First-principles data

Ru substituting for Al at the Al3Sc(111)/Ti-terminated TiN(111) coincidence interface, A = 0.87 nm² per solute, coincidence lattice of 1:4 surface meshes, azimuthal rotation 0°, TiN strained by -3.4% and -3.4% by r²SCAN (remark: not checked against measurements; an idealized interface, with no sites tried inside the TiN; the conductor would break within itself first) → fracture-surface segregation energy of a substitutional solute relative to bulk Al3Sc, solute on the Al3Sc side (negative if bound) 0.42 eV
Cl in place of Sc at the metastable CSL interface of Al3Sc (111) and N-terminated wurtzite (B4) AlN (000-1), A = 1.16 nm² per solute, coincidence lattice of 4:13 surface meshes, azimuthal rotation 13.9°, AlN strained by 3.2% and 3.2% by r²SCAN (remark: not checked against measurements; an idealized interface, with no sites tried inside the AlN; the clean interface may be only metastable; the conductor would break within itself first; the fracture surfaces are metastable; includes a transfer of charge that parted faces wouldn't have) → E_seg at the AlN fracture surface vs. a bulk Al3Sc substitutional site (negative = bound) -4.07 eV
P_Sc substitutional defect at the Al3Sc(111)/Ti(0001) coincidence-lattice interface, 1 solute per 0.87 nm², 1:4 surface unit cell match, twist angle 0°, Ti strain -1.6% and -1.6% by r²SCAN (remark: not checked against measurements; an idealized interface, with no sites tried inside the Ti; the conductor would break within itself first) → fracture-surface segregation energy of a substitutional solute relative to bulk Al3Sc, solute on the Al3Sc side (negative if bound) -1.12 eV
Ru substituting for Al at the coincidence interface of Al3Sc(111) with two sheets of graphene, one solute atom per 0.87 nm², matched at 3:16 surface cells, rotated by 30°, graphene strained by 1.8% and 1.8% by r2SCAN+rVV10 (remark: not checked against measurements; an idealized interface, with no sites tried inside the graphene; a lower, rearranged form isn't counted) → fracture-surface segregation energy of a substitutional solute relative to bulk Al3Sc, solute on the Al3Sc side (negative if bound) 0.44 eV